Simulation summary

At the transition-state theory on optB88-vdW//r²SCAN+rVV10 level, the reaction O-H* + SiMe2(C2H4CF3)(NMe2) → O-SiMe2(C2H4CF3)* + HNMe2 (SiMe2(C2H4CF3)(NMe2) = (dimethylamino)dimethyl(3,3,3-trifluoropropyl)silane) on amorphous HfO2 with 6.7 OH/nm² (A = 1.19 nm², P = 10 Pa) (remark: r2SCAN+rVV10 missed its lab check on sticking probabilities; a higher saddle may lie on the way; an upper limit; one patch of a glass that a learned potential made) shows a lg(r_net / s⁻¹) per site, competing pathways excluded, T = 150 °C of 0.7, a lg(r_net / s⁻¹) per site, competing pathways excluded, T = 250 °C of -0.1, a lg(r_net / s⁻¹) per site, competing pathways excluded, T = 350 °C of -0.7 and a lg(r_net / s⁻¹) per site, competing pathways excluded, T = 450 °C of -1.1.